Computed values

Task: estimate the rev-vdW-DF2 result for NHN* → N2* + H* on Mo(110).
Answer: N-H bond length in the transition state (breaking bond) 1.43 Å, abs(ν_imag) at the TS, rigid slab 1277 cm^-1, net Bader charge of the adsorbate at the transition state -1.39 e and ZPE correction to Ea,fwd -0.19 eV

Q: What does harmonic transition-state theory on rev-vdW-DF2 give for the surface reaction CH2CHC(O)CHCHCHC* + O* ⟶ CH2CHC(O)CHCCHC* + OH* on the Ni(111) slab (remark: this method missed its lab check on barriers)?
A: The 300 °C reverse rate constant per site at unit coverages, log10(k/s⁻¹) is 4.3.

Task: estimate the r²SCAN result for an In atom (bonded to 6 O at 2.06 to 2.60 Å) in indium gallium oxide (amorphous, 3 In per 1 Ga) (no defects, quench #4) (remark: such values missed their lab check, which had only other elements; a learned potential made the glass).
Answer: indium-115 quadrupolar coupling C_Q 238 MHz and quadrupole asymmetry parameter η 0.85

Q: What does r²SCAN-D4/SMD//B3LYP-D4 give for OH⁻-induced splitting of Si(OH)3-OSi(OH)3 (SiO2 model cluster) at its Si–O bond under aqueous conditions (6 additional explicit H₂O, etchant at 1 mol L⁻¹, associative reaction path) (remark: this method missed its lab check)?
A: The Gibbs energy change ΔG for forming the prereaction complex from the separated reactants at 25 °C is -44.7 kJ mol⁻¹, the Gibbs free energy change at 25 °C from the separated reactants to transition state 1 (Si-O bond-forming step) is 18.4 kJ mol⁻¹, the free energy of intermediate 1 (adduct) at 25 °C with respect to the separated reactants is 14.8 kJ mol⁻¹, the ΔG(IM2) relative to isolated reactants (adduct, T = 25 °C) is -9.1 kJ mol⁻¹, the TS3 free energy vs. free reactants (Si-O bond rupture, 25 °C) is 7.0 kJ mol⁻¹ and the relative Gibbs energy of the post-reaction complex (25 °C, separated reactants as zero) is -34.6 kJ mol⁻¹.

Task: estimate the r²SCAN+rVV10 result for Pca2₁ ZrO2 with Ce on 12.5% of cation sites, the dopants filling neighbouring cation planes one after another along b (unstrained Zr28Ce4O64 supercell).
Answer: cell parameter a 5.302 Å, b-axis lattice constant 5.115 Å and c-axis lattice parameter 5.142 Å

Task: estimate the RPBE on rescaled r²SCAN geometries result for an unsupported (110) film with a thickness of 1.3 nm, made of Al3Sc in Pm-3m (9 atomic layers thick, Al-terminated top and bottom, current in the [001] direction at 300 K) (remark: not checked against measurements).
Answer: width-normalised Sharvin conductance GSh/W 10.3 G₀/nm, ballistic electrical conductance divided by cross-section area 0.608 ×10¹⁵ S/m², ratio of ballistic conductance per cross-sectional area to that of the bulk 1.06 and conductivity relative to bulk at the same constant relaxation time 0.795

Task: estimate the rev-vdW-DF2 result for Si(CH3)(OC(CH3)(CHC(CH3)(O))) on a (0001)-oriented cobalt surface.
Answer: minimum adsorbate–surface Si–Co distance 2.24 Å, minimum adsorbate–surface C–Co distance 2.01 Å, minimum adsorbate–surface O–Co distance 1.98 Å, d(C–Si) in the adsorbate 1.88 Å, d(Si–O) in the adsorbate 1.70 Å and longest oxygen-carbon bond length in the adsorbate 1.39 Å

Task: estimate the RPBE on rescaled r²SCAN geometries result for a pair of substitutional Ti and Cl atoms on the Cu sublattice of Cu in Fm-3m (108-site supercell, 4.00 Å apart, on lattice sites 3.57 Å apart, sharing no host neighbours) (remark: the same calculation in r2SCAN missed its lab check on indium's pairs in Cu and Ag).
Answer: binding energy Eb (positive values indicate an attractive interaction) -0.117 eV

Task: estimate the r²SCAN result for the Al_Ni defect in Ni2Al3 in P-3m1.
Answer: ΔV_rel, 135-site supercell 8.8 Å^3

Task: estimate the r²SCAN ΔSCF on r²SCAN+rVV10 geometries result for a surface Al atom (bonded to 3 O, and to C of the adsorbate; 0.6 Å above the adsorbate-free surface's top heavy atom) beside reacted GaEt3 (split into C4H10Ga (on Al and O) and C2H5 (on Al)) on bare alpha-Al2O3 (0001) (areal coverage of 0.73 per square nanometer) (remark: its lab check passed, but had no case like this; other products may be lower).
Answer: ΔBE(Al 2p3/2) vs. the substrate peak -1.06 eV, initial-state Al 2p3/2 chemical shift referenced to the substrate signal -1.25 eV and relaxation contribution to the Al 2p3/2 chemical shift with respect to the substrate peak 0.19 eV

Task: estimate the r²SCAN-D4//ωB97X-D3(BJ) result for gaseous OsCl (name: osmium monochloride).
Answer: sextet–quartet electronic energy gap, E(sextet) − E(quartet) 0.21 eV

Task: estimate the LDA on r²SCAN geometries result for the (111) extrinsic stacking fault in BeSe in F-43m (remark: not checked against measurements).
Answer: planar fault energy 23.1 mJ/m²

Q: What does r²SCAN + Boltzmann transport with a constant mean free path give for HfRuGe in P-62m (r2SCAN-optimized geometry) (remark: not checked against measurements)?
A: The [ρ(B) − ρ(0)]/ρ(0) (orbital, B ⊥ J, mean of three axes, Bλ = 100 T nm) is 1.1 %, the [ρ(B) − ρ(0)]/ρ(0) (orbital, B ⊥ J, mean of three axes, Bλ = 1000 T nm) is 50 %, the orbital LMR at B × MFP = 100 T nm (mean of three axes) is 0.42 % and the orbital LMR at B × MFP = 1000 T nm (mean of three axes) is 11 %.

Task: estimate the RPBE//rev-vdW-DF2 result for Rh5Si3 in Pbam.
Answer: heat of formation at 298 K from harmonic phonons -0.735 eV/atom

Q: What does DD-RSH-CAM give for the P_Al defect in 2H-AlN (remark: a charge may not be stable; a further charge may be stable)?
A: The lowest stable defect charge state is -4 e.

Q: What does HSE06 ΔSCF on r²SCAN+rVV10 geometries give for a Cl atom (bonded to Si of the surface) of reacted ClF3 (split into Cl (on Si) and 3 × F (on Si)) on 2×1-reconstructed Si(100) slab with both atoms of every dimer singly H-terminated (areal coverage of 0.85 per square nanometer) (remark: not checked against measurements; other products may be lower)?
A: The Cl 2p3/2 core-level shift with respect to Cl bound to 3 F atoms in gaseous ClF3 is -9.36 eV.